DFT results

According to r2SCAN+rVV10, a parallel-plate capacitor of wurtzite-type Al0.67Sc0.33N(0001) with both Pt(111) plates grounded (8 cation planes thick, ordered alloy with zigzag chains of the rarer cation, fcc Pt strained to fit the film, abrupt single-domain model, with Mo in place of the metal of the electrode's first plane at its top interface, polarized away from the top interface, planes counted from the interface that the polarization points away from) (remark: not checked against measurements; an electrode reconstructed) has a mean cation Bader charge in cation plane 1 of 2.17 e, a mean cation Bader charge in cation plane 2 of 2.23 e, a mean cation Bader charge in cation plane 3 of 2.23 e, a mean cation Bader charge in cation plane 4 of 2.23 e, a mean cation Bader charge in cation plane 5 of 2.22 e and a mean cation Bader charge in cation plane 6 of 2.23 e.